DFT results

| crystal | system | method | remark | result |
|---|---|---|---|---|
| clean Ru(0001) | ordered monolayer of the alkyne C8H6 (R-C≡CH → RCC* + ½ H2, R = phenyl), coverage 3.97 molecules nm⁻², 2 per surface cell | rev-vdW-DF2 | this kind of calculation missed its lab check; such changes were mostly too negative | work-function modification Δϕ due to the coating -1.24 eV |
| α-cristobalite SiO2(101) surface with 4.9 single silanol groups per nm² | ordered monolayer of the silanetriol C7H10O3Si (O-H* + R-Si(OH)3 → O-Si(OH)2R* + H2O, R = benzyl), coverage 4.9 molecules nm⁻², 2 per surface cell | r2SCAN+rVV10 on rev-vdW-DF2 geometries | this kind of calculation missed its lab check; such changes were mostly too negative; the silanes aren't cross-linked | vacuum level shift ΔE_vac on coating, excluding band bending 0.03 eV |
| clean Au(111) | ordered monolayer of the thiol C4H10S (R-SH → RS* + ½ H2, R = butyl), coverage 5.49 molecules nm⁻², 2 per surface cell | optB88-vdW on rev-vdW-DF2 geometries | this kind of calculation missed its lab check; without the metal adatoms that real thiolates bind; such changes were mostly too negative; noisy by about 0.05 eV; without the herringbone reconstruction | work-function modification Δϕ due to the coating -1.06 eV |
| clean Cu(111) | ordered monolayer of the thiol C6HF5S (R-SH → RS* + ½ H2, R = pentafluorophenyl), coverage 3.64 molecules nm⁻², 2 per surface cell | optB88-vdW on rev-vdW-DF2 geometries | this kind of calculation missed its lab check; without the metal adatoms that real thiolates bind; such changes were mostly too negative; noisy by about 0.05 eV | work-function modification Δϕ due to the coating 0.32 eV |
| clean (-111) surface of monoclinic HfO2 | ordered monolayer of the thiol C8H18S (R-SH → RS* + H*, R = octyl, H* on a surface anion), coverage 4.58 molecules nm⁻², 2 per surface cell | rev-vdW-DF2 | this kind of calculation missed its lab check; such changes were mostly too negative; protons moved, so the layer isn't quite the equation's product | vacuum level shift ΔE_vac on coating, excluding band bending -0.72 eV |
| alpha-phase Al2O3 with a clean exposed (0001) plane | ordered monolayer of the alcohol C12H26O (R-OH → RO* + H*, R = dodecyl, H* on a surface anion), coverage 2.56 molecules nm⁻², 1 per surface cell | rev-vdW-DF2 | this kind of calculation missed its lab check; such changes were mostly too negative | vacuum level shift ΔE_vac on coating, excluding band bending 0.82 eV |
| clean Ta(110) | ordered monolayer of the phosphonic acid C12H27O3P (R-PO(OH)2 → RPO3* + H2, R = dodecyl), coverage 5.21 molecules nm⁻², 2 per surface cell | optB88-vdW on rev-vdW-DF2 geometries | this kind of calculation missed its lab check; such changes were mostly too negative; noisy by about 0.05 eV | work-function modification Δϕ due to the coating -2.89 eV |
| bare Cu2O(111) | ordered monolayer of the carboxylic acid C19H38O2 (R-COOH → RCOO* + H*, R = octadecyl, H* on a surface anion), 4.84 molecules per nm², 3 per cell | r2SCAN+rVV10 on rev-vdW-DF2 geometries | this kind of calculation missed its lab check; such changes were mostly too negative; a non-stoichiometric surface may be more stable; not every molecule is bonded to the surface; protons moved, so the layer isn't quite the equation's product; includes a rearrangement of the surface | vacuum level shift ΔE_vac on coating, excluding band bending -1.59 eV |